r2SCAN+rVV10 predicts that ordered Ga0.5Al0.5Sb [#8] (uniaxially strained by -1.6% along [001]) has a hole effective mass (harmonic mean over directions) of 0.181 m0. LDA gives ordered W0.25Mo0.75O2 [#10] a cell volume per atom of 10.7 Å³/atom. PBEsol gives InAl2N3 [P3m1] a theoretical energy band gap of 1.14 eV. PBE predicts that Zr6NiTe2 [#189] has a density of states N(E) averaged over approximately EF ± 0.2 eV of 0.623 states/eV per atom. PBE gives NiRu [#123] (cell parameters taken from NiFe) (remark: without LO-TO splitting) a highest-frequency Γ mode without LO–TO splitting of 292 cm^-1. SevenNet-0 (machine-learned potential) gives TiAl [#187] (remark: without LO-TO splitting) a highest-frequency Γ mode without LO–TO splitting of 220 cm^-1. SevenNet-0 (machine-learned potential) predicts that ordered NbAs0.25P0.75 [#5] (biaxially strained by +0.8% in the (001) plane) has a strain energy of 1.691 meV/atom and an average in-plane stress (tensile positive) of 2.019 GPa. PBE gives WGeO4 [#31] a cell volume per atom of 10.6 Å³/atom. PBEsol predicts that ordered In0.375Ga0.625N [#6] (biaxially strained by +0.5% in the (001) plane) has a theoretical lowest direct bandgap of 0.740 eV. MACE-MPA-0 (machine-learned potential) predicts that Zr3CN2 [Immm] (+2.4% shear strain between [001] and [010]) has a strain energy of 3.354 meV/atom and a tangential stress of 3.584 GPa. PBEsol gives a two-dimensional structure of ordered ZrTa0.5Nb0.5S2Se2 (biaxial strain ε∥ = +1.5%) a strain energy of 4.485 meV/atom and a mean normal membrane stress (tension positive) of 1.403 N/m. PBE predicts that ordered PdSe0.5Te0.5 [#187] ((0001) in-plane biaxial strain of +2%, no out-of-plane cell relaxation) (remark: without LO-TO splitting) has a highest-frequency Γ mode without LO–TO splitting of 168 cm^-1. PET-OMat-S+D3(BJ) (machine-learned potential) gives ordered W0.5Mo0.5S2 [#187] (biaxially strained by +1.5% in the (0001) plane) a strain energy of 6.469 meV/atom and an average in-plane stress (tensile positive) of 3.858 GPa. PBEsol gives ordered Hf0.5Zr1.5NbN3 [#156] (biaxially strained by -0.5% in the (0001) plane) a cell volume per atom of 11.2 Å³/atom. LDA predicts that Y3InN4 [#166] (-2.4% strain along the [0001] axis, no transverse cell relaxation) has a theoretical lowest direct bandgap of 1.414 eV. PBE predicts that CaGeCO [P3m1] has a formation energy of -0.02 eV per atom.